Ga_Hf defect near the interface between amorphous HfO2 and the amorphous In3GaZn2O8 beneath it, at a depth of 0.1 Å in amorphous In3GaZn2O8 from interface 1, 6-fold coordinated by O | HSE06 (remark: one site in one model; shallow levels aren't counted) | stable charge state q at EF = EV (amorphous In3GaZn2O8) 1 e | q at EF = E_CBM of amorphous In3GaZn2O8 -1 e
extra O atom at an interstitial site near the amorphous Al2O3/amorphous In3GaZn2O8 interface, z = 5.0 Å into a-Al2O3 (z = 0 at interface 2), bonding neighbors: q = 0, 2 Al + 1 O, and q = -2, 3 Al | HSE06 (remark: one site in one model; shallow levels aren't counted; its depth differs with its charge) | stable charge state q at EF = EV (amorphous In3GaZn2O8) 0.00 e | q at EF = E_CBM of amorphous In3GaZn2O8 -2 e